[PBEsol] Sr3Ni7N4 (space group Immm): G-modulus = 42 GPa, elastic modulus (E) = 111 GPa
[r²SCAN] Ca₂PO₃N (space group Pnma): bulk modulus B0 = 100 GPa
[r²SCAN] Ta₃Ti₅Ba₃NaO₂₁ (space group Cmc2₁): G-modulus = 77 GPa, elastic modulus (E) = 197 GPa
[r2SCANh] Zr₂Sr₃O₇ (space group I4/mmm): volume = 14.9 A^3/atom
[Boltzmann equation in the hybrid HSE06] Y₂CTe (space group R3̄m), temperature: 300: mean relative phonon linewidth at 300 K (BTE, HSE06) = 2.41 %, relative coherence contribution to the lattice thermal conductivity at 300 K (BTE, HSE06) = 2.36 %
[Boltzmann equation in r2SCAN] TmSc(BO3)2 (space group R-3): proportion of κL due to wave-like phonon tunnelling at 300 K (Boltzmann equation, r2SCAN) = 3.43 %, ratio of largest to smallest principal lattice thermal conductivity at 300 K from the phonon Boltzmann equation at the r²SCAN level = 1.18, smallest principal value of the lattice thermal conductivity tensor at 300 K calculated with the r²SCAN functional = 7.85 W/mK, r2SCAN Boltzmann-equation mean phonon linewidth relative to frequency at 300 K = 1.63 %, r2SCAN BTE lattice thermal conductivity at 300 K, averaged over x, y and z = 8.78 W/mK
[r²SCAN] BiLaO₄(021) surface (space group C2/c): E_vac − E_VBM = 5.75 eV
[DD-RSH-CAM with spin-orbit coupling] ZnCd₂O₃ (space group Imm2): computed VBM–CBM gap = 1.81 eV